Calculated properties

Crystal & Symmetry & Method & Result & experimental value \\
\hline
Rb2AsO3F & Pnma & r2SCAN shifted to the HSE06 gap & refractive index n (λ → ∞) 1.55; high-frequency dielectric constant ε$_{∞}$ 2.41; refractive index n (λ = 589 nm) 1.57; long-wavelength Δn 0.048; optical birefringence at 589 nm 0.051; constringence 58 & - \\
Cs$_{3}$Fe$_{2}$Cl$_{9}$ & P6$_{3}$/mmc & r2SCAN+U+rVV10 shifted to the HSE06 gap & refractive index n (λ → ∞) 1.84; high-frequency dielectric constant ε$_{∞}$ 3.37; refractive index n (λ = 589 nm) 1.91; long-wavelength Δn 0.004; optical birefringence at 589 nm 0.007; constringence 13 & - \\
MgSnF6 & Fm-3m & r2SCAN shifted to the HSE06 gap & refractive index n (λ → ∞) 1.36; high-frequency dielectric constant ε$_{∞}$ 1.85; refractive index n (λ = 589 nm) 1.37; constringence 96; photon energy at which the direct absorption coefficient reaches 1 μm⁻¹ 8.26 eV; calculated absorption threshold measured from the band-gap energy 0.68 eV & - \\
Ga$_{4}$SnO$_{7}$ & Pmn2$_{1}$ & r2SCAN shifted to the HSE06 gap & refractive index n (λ → ∞) 1.85; high-frequency dielectric constant ε$_{∞}$ 3.43; refractive index n (λ = 589 nm) 1.90; long-wavelength Δn 0.042; optical birefringence at 589 nm 0.049; constringence 24 & - \\
MgCdTeSe & R3m & r2SCAN shifted to the HSE06 gap with spin–orbit coupling & refractive index n (λ → ∞) 2.40; high-frequency dielectric constant ε$_{∞}$ 5.78; refractive index n (λ = 589 nm) 2.61; long-wavelength Δn 0.001; optical birefringence at 589 nm 0.021; photon energy at which the direct absorption coefficient reaches 1 μm⁻¹ 1.89 eV & - \\
CsAgBeF4 & P21/m & r2SCAN shifted to the HSE06 gap & refractive index n (λ → ∞) 1.53; high-frequency dielectric constant ε$_{∞}$ 2.33; refractive index n (λ = 589 nm) 1.54; long-wavelength Δn 0.010; optical birefringence at 589 nm 0.012; constringence 71 & - \\
La$_{2}$WO$_{4}$(TeO$_{3}$)$_{2}$ & C2/c & r2SCAN shifted to the HSE06 gap & refractive index n (λ → ∞) 2.08; high-frequency dielectric constant ε$_{∞}$ 4.33; refractive index n (λ = 589 nm) 2.13; long-wavelength Δn 0.076; optical birefringence at 589 nm 0.083; constringence 29 & - \\
MgMnPa$_{2}$O$_{8}$ & C2 & r2SCAN shifted to the HSE06 gap & refractive index n (λ → ∞) 2.35; high-frequency dielectric constant ε$_{∞}$ 5.50; refractive index n (λ = 589 nm) 2.47; long-wavelength Δn 0.102; optical birefringence at 589 nm 0.108; constringence 14 & - \\
BaHf15O31 & P1 & r2SCAN shifted to the HSE06 gap & refractive index n (λ → ∞) 2.09; high-frequency dielectric constant ε$_{∞}$ 4.38; refractive index n (λ = 589 nm) 2.13; long-wavelength Δn 0.042; optical birefringence at 589 nm 0.045; constringence 46 & - \\
Tl$_{2}$PbNiF$_{6}$ & Pmmn & r2SCAN+U shifted to the HSE06 gap & refractive index n (λ → ∞) 1.84; high-frequency dielectric constant ε$_{∞}$ 3.38; refractive index n (λ = 589 nm) 1.88; long-wavelength Δn 0.003; optical birefringence at 589 nm 0.002; constringence 29 & - \\
C$_{12}$H$_{12}$Cl$_{2}$N$_{2}$Zn & P2$_{1}$/m & r2SCAN+rVV10 shifted to the HSE06 gap & refractive index n (λ → ∞) 1.80; high-frequency dielectric constant ε$_{∞}$ 3.24; refractive index n (λ = 589 nm) 1.86; long-wavelength Δn 0.369; optical birefringence at 589 nm 0.460; constringence 15 & - \\
K$_{4}$NpPu$_{3}$S$_{8}$ & R$\bar{3}$m & r2SCAN+rVV10 shifted to the HSE06 gap & refractive index n (λ → ∞) 2.37; high-frequency dielectric constant ε$_{∞}$ 5.63; refractive index n (λ = 589 nm) 2.23; long-wavelength Δn 0.368; optical birefringence at 589 nm 0.069; photon energy at which the direct absorption coefficient reaches 1 μm⁻¹ 1.69 eV & - \\
Li$_{3}$Cr$_{2}$TiO$_{6}$ & P$\bar{1}$ & r2SCAN+U shifted to the HSE06 gap & refractive index n (λ → ∞) 2.09; high-frequency dielectric constant ε$_{∞}$ 4.39; refractive index n (λ = 589 nm) 2.19; long-wavelength Δn 0.229; optical birefringence at 589 nm 0.334; photon energy at which the direct absorption coefficient reaches 1 μm⁻¹ 2.37 eV & - \\
ZnCoGeO4 & P4122 & r2SCAN+U shifted to the HSE06 gap & refractive index n (λ → ∞) 1.94; high-frequency dielectric constant ε$_{∞}$ 3.77; refractive index n (λ = 589 nm) 1.98; long-wavelength Δn 0.004; optical birefringence at 589 nm 0.006; constringence 34 & - \\
CsKTl2F4 & P2/m & r2SCAN shifted to the HSE06 gap & refractive index n (λ → ∞) 1.75; high-frequency dielectric constant ε$_{∞}$ 3.06; refractive index n (λ = 589 nm) 1.79; long-wavelength Δn 0.027; optical birefringence at 589 nm 0.037; constringence 26 & - \\
Ba$_{3}$In$_{2}$NpO$_{9}$ & P$\bar{3}$m1 & r2SCAN shifted to the HSE06 gap & refractive index n (λ → ∞) 2.09; high-frequency dielectric constant ε$_{∞}$ 4.37; refractive index n (λ = 589 nm) 2.16; long-wavelength Δn 0.025; optical birefringence at 589 nm 0.031; constringence 20 & - \\
Na$_{2}$Ag$_{2}$CuCl$_{6}$ & C2/m & r2SCAN shifted to the HSE06 gap & refractive index n (λ → ∞) 2.09; high-frequency dielectric constant ε$_{∞}$ 4.35; refractive index n (λ = 589 nm) 2.31; long-wavelength Δn 0.292; optical birefringence at 589 nm 0.342; photon energy at which the direct absorption coefficient reaches 1 μm⁻¹ 1.74 eV & - \\
Li$_{4}$Ni$_{3}$SnO$_{8}$ & C2/m & r2SCAN+U shifted to the HSE06 gap & refractive index n (λ → ∞) 2.27; high-frequency dielectric constant ε$_{∞}$ 5.15; refractive index n (λ = 589 nm) 2.72; long-wavelength Δn 0.248; optical birefringence at 589 nm 0.390; photon energy at which the direct absorption coefficient reaches 1 μm⁻¹ 2.02 eV & - \\
PmBiO$_{4}$ & C2/c & r2SCAN shifted to the HSE06 gap & refractive index n (λ → ∞) 2.21; high-frequency dielectric constant ε$_{∞}$ 4.89; refractive index n (λ = 589 nm) 2.36; long-wavelength Δn 0.084; optical birefringence at 589 nm 0.087; photon energy at which the direct absorption coefficient reaches 1 μm⁻¹ 2.44 eV & - \\
MgMn$_{2}$I$_{6}$ & C2/m & r2SCAN+U+rVV10 shifted to the HSE06 gap & refractive index n (λ → ∞) 2.13; high-frequency dielectric constant ε$_{∞}$ 4.53; refractive index n (λ = 589 nm) 2.21; long-wavelength Δn 0.051; optical birefringence at 589 nm 0.062; constringence 20 & - \\
Na$_{2}$TiSb$_{2}$Se$_{6}$ & C2/m & r2SCAN+rVV10 shifted to the HSE06 gap & refractive index n (λ → ∞) 3.97; high-frequency dielectric constant ε$_{∞}$ 15.7; refractive index n (λ = 589 nm) 2.22; long-wavelength Δn 1.702; optical birefringence at 589 nm 1.385; photon energy at which the direct absorption coefficient reaches 1 μm⁻¹ 0.93 eV & - \\
La$_{3}$Ga$_{5}$ZrO$_{14}$ & P321 & r2SCAN shifted to the HSE06 gap & refractive index n (λ → ∞) 1.90; high-frequency dielectric constant ε$_{∞}$ 3.62; refractive index n (λ = 589 nm) 1.93; long-wavelength Δn 0.026; optical birefringence at 589 nm 0.027; constringence 44 & - \\
spiroffite (Mn$_{2}$Te$_{3}$O$_{8}$) & - & r2SCAN+U shifted to the HSE06 gap & refractive index n (λ → ∞) 1.98; high-frequency dielectric constant ε$_{∞}$ 3.93; refractive index n (λ = 589 nm) 2.04; long-wavelength Δn 0.115; optical birefringence at 589 nm 0.127; constringence 24 & - \\
TlMnBr$_{2}$Cl & P4/mmm & r2SCAN+U+rVV10 shifted to the HSE06 gap & refractive index n (λ → ∞) 2.05; high-frequency dielectric constant ε$_{∞}$ 4.21; refractive index n (λ = 589 nm) 2.12; long-wavelength Δn 0.001; optical birefringence at 589 nm 0.001; constringence 22 & - \\
(NH$_{4}$)$_{2}$VOF$_{4}$·H$_{2}$O & P2$_{1}$/c & r2SCAN+U+rVV10 shifted to the HSE06 gap & refractive index n (λ → ∞) 1.51; high-frequency dielectric constant ε$_{∞}$ 2.28; refractive index n (λ = 589 nm) 1.52; long-wavelength Δn 0.085; optical birefringence at 589 nm 0.090; constringence 61 & - \\
Bi$_{2}$O$_{3}$ & P1 & r2SCAN shifted to the HSE06 gap with spin–orbit coupling & refractive index n (λ → ∞) 2.47; high-frequency dielectric constant ε$_{∞}$ 6.08; refractive index n (λ = 589 nm) 2.68; long-wavelength Δn 0.098; optical birefringence at 589 nm 0.165; photon energy at which the direct absorption coefficient reaches 1 μm⁻¹ 2.45 eV & Bi2O3 (α (bismite), P21/c): refractive index = 2.42 (at 589 nm) \\
Rb$_{2}$Pb$_{2}$Te$_{2}$Se & C2/m & r2SCAN shifted to the HSE06 gap with spin–orbit coupling & refractive index n (λ → ∞) 2.91; high-frequency dielectric constant ε$_{∞}$ 8.45; refractive index n (λ = 589 nm) 2.79; long-wavelength Δn 0.743; optical birefringence at 589 nm 0.476; photon energy at which the direct absorption coefficient reaches 1 μm⁻¹ 0.98 eV & - \\
Ca$_{2}$LaPaBi$_{4}$ & P2/m & r2SCAN+rVV10 shifted to the HSE06 gap & refractive index n (λ → ∞) 4.29; high-frequency dielectric constant ε$_{∞}$ 18.4; refractive index n (λ = 589 nm) 3.34; long-wavelength Δn 0.309; optical birefringence at 589 nm 0.263; photon energy at which the direct absorption coefficient reaches 1 μm⁻¹ 0.47 eV & - \\
SrOsO$_{3}$ & C2/m & r2SCAN shifted to the HSE06 gap & refractive index n (λ → ∞) 2.36; high-frequency dielectric constant ε$_{∞}$ 5.58; refractive index n (λ = 589 nm) 2.68; long-wavelength Δn 0.424; optical birefringence at 589 nm 0.694; photon energy at which the direct absorption coefficient reaches 1 μm⁻¹ 2.35 eV & - \\
Ca(OH)$_{2}$ & P$\bar{3}$m1 & r2SCAN+rVV10 shifted to the HSE06 gap & refractive index n (λ → ∞) 1.59; high-frequency dielectric constant ε$_{∞}$ 2.51; refractive index n (λ = 589 nm) 1.60; long-wavelength Δn 0.015; optical birefringence at 589 nm 0.021; constringence 59 & refractive index = 1.574 (at 589 nm), size of the birefringence = 0.029 (portlandite, optically negative) \\
Ba$_{3}$Zr$_{2}$VO$_{9}$ & C2/m & r2SCAN+U shifted to the HSE06 gap & refractive index n (λ → ∞) 2.11; high-frequency dielectric constant ε$_{∞}$ 4.43; refractive index n (λ = 589 nm) 2.16; long-wavelength Δn 0.057; optical birefringence at 589 nm 0.069; photon energy at which the direct absorption coefficient reaches 1 μm⁻¹ 4.09 eV & - \\
Rb$_{2}$KAu$_{3}$As$_{2}$ & R$\bar{3}$m & r2SCAN+rVV10 shifted to the HSE06 gap & refractive index n (λ → ∞) 2.83; high-frequency dielectric constant ε$_{∞}$ 8.00; refractive index n (λ = 589 nm) 3.59; long-wavelength Δn 0.196; optical birefringence at 589 nm 0.658; photon energy at which the direct absorption coefficient reaches 1 μm⁻¹ 1.87 eV & - \\